Computed values

Crystal & Symmetry & Method & Maximum atom-resolved spin moment [μB] \\
\hline
Ta₂CoCdO₇ & Ima2, orthorhombic & r2SCAN & 2.710 \\